Simulation summary

With r²SCAN+rVV10, we obtain for CsP$_{2}$N$_{3}$F$_{2}$ (P31m) a volumetric mass density of 3.74 g/cm^3, a ΔE vs. competing phases of -26 meV per atom and a cohesive energy of the solid of 4.58 eV/atom.

With r²SCAN+rVV10, we obtain for BiTeI (R3m) a volumetric mass density of 6.60 g/cm^3, a ΔE vs. competing phases of -28 meV per atom and a cohesive energy of the solid of 2.58 eV/atom. In experiments on BiTeI (P3m1), the density is 6.91 g/cm³ (experimental density).

Calculations on ScAl(OH)6 (R3) with r²SCAN+rVV10 yield a volumetric mass density of 2.70 g/cm^3, a ΔE vs. competing phases of 3 meV per atom and a cohesive energy of the solid of 4.80 eV/atom.

With r2SCAN, we obtain for SrAl2O4 (Pc) a volumetric mass density of 3.24 g/cm^3, a ΔE vs. competing phases of 116 meV per atom and a cohesive energy of the solid of 6.11 eV/atom.

With r2SCAN, we obtain for BaCdSn (C2/m) a volumetric mass density of 6.37 g/cm^3, a ΔE vs. competing phases of 37 meV per atom, a cohesive energy of the solid of 2.75 eV/atom and a density of states at the Fermi level of 0.13 per eV per atom.

Calculations on ScMgB (P-3m1) with r2SCAN yield a volumetric mass density of 2.66 g/cm^3, a cohesive energy of the solid of 4.42 eV/atom and a density of states at the Fermi level of 0.673 per eV per atom.

Calculations on rock-salt MnN (Fm-3m) with r2SCAN yield a volumetric mass density of 6.23 g/cm^3, a ΔE vs. competing phases of -97 meV per atom, a cohesive energy of the solid of 4.60 eV/atom and a density of states at the Fermi level of 0.30 per eV per atom.

With r2SCAN, we obtain for YCr2Si2 (I4/mmm) a volumetric mass density of 4.88 g/cm^3, a cohesive energy of the solid of 4.65 eV/atom and a density of states at the Fermi level of 0.43 per eV per atom.